* gaseous NbF4Cl⁻, doublet, anion of: chlorotetrafluoroniobium: ωB97X-D3(BJ) maximum F–Nb–F valence angle 127 deg